Calculated properties

- chalcopyrite copper aluminum diselenide in I4̄2d, under biaxial strain of +2% in the (100) plane: r²SCAN calculated smallest direct gap 1.419 eV; vs measured: unstrained CuAlSe2 (chalcopyrite, I-42d): band gap = 2.71 eV
- NaVOCl₄ in C2: HSE06+D3(BJ) calculated smallest direct gap 2.526 eV
- Cs2FeCdC6N6 in Fm-3m, at 4 GPa: BLYP calculated smallest direct gap 4.549 eV
- Cd₃HgTe₄ in R3m, +0.75% strain applied along the [11̄00] axis: HSE calculated smallest direct gap 0.886 eV, energy relative to the unstrained cell 0.264 meV/atom, uniaxial stress, positive in tension 0.320 GPa; vs measured: Cd0.75Hg0.25Te (alloy, F-43m): optical gap = 1.03 eV (film, electrodeposited, annealed at 300 C, optical absorption)